monoclinic hafnium dioxide, substitutional nitrogen on the oxygen site next to the copper interstitial, charge +1, spin 1/2, on the O site with 3 Hf at a mean 2.08 Å, about C1 symmetry, nucleus: Hf with 6 O at 2.03 to 2.31 Å and 1 N at 2.09 Å, 3.19 Å from the atom with the most spin
functional: PBEsol on HSE06 geometries
remark: hardly checked against measurements for such a metal; the isotropic part lacks core polarization
isotropic component of the ¹⁷⁷Hf hyperfine tensor: -5.46 MHz
axial part (A∥ − A_iso)/2 of the ¹⁷⁷Hf hyperfine tensor: 0.34 MHz